Computed values

compound; space group; method; result
ordered Ge0.75Sn0.25; R-3m; DFT (PBEsol); computed band gap 0.00 eV
Be3ZnS3Se; R3m; r2SCAN meta-GGA; hole mass (harmonic mean over directions) 0.456 m_e